## zinc-blende GaN (F-43m), (110) surface, 11.1 Å film
GLLB-SC results
computed smallest direct gap: 3.213 eV
lab value: bulk GaN (β, F-43m): band gap = 3.23 eV (300 K, direct)

## (100) TiWO5 surface (#31), film 9.4 angstroms in thickness
GGA-PBEsol results
computed smallest direct gap: 1.350 eV